Calculated properties

When AcK2RbCl6 (No. 14) is calculated with r²SCAN+rVV10, the average net Bader charge per Rb atom is 0.86 e, the average net Bader charge per K atom is 0.87 e, the average net Bader charge per Ac atom is 2.25 e and the average net Bader charge per Cl atom is -0.81 e.
When Zr4InSi (P4/mcc) is calculated with r2SCAN meta-GGA, the average net Bader charge per Zr atom is 0.79 e, the average net Bader charge per In atom is -1.34 e and the average net Bader charge per Si atom is -1.81 e.
When Mg3TeO6 (No. 148) is calculated with r2SCAN meta-GGA, the average net Bader charge per Mg atom is 1.77 e, the average net Bader charge per Te atom is 3.46 e and the average net Bader charge per O atom is -1.46 e.
When C9H11ClN6O2 (No. 4) is calculated with r²SCAN+rVV10, the average net Bader charge per C atom is 0.79 e, the average net Bader charge per H atom is 0.09 e, the average net Bader charge per O atom is -1.22 e, the average net Bader charge per N atom is -0.88 e and the average net Bader charge per Cl atom is -0.33 e.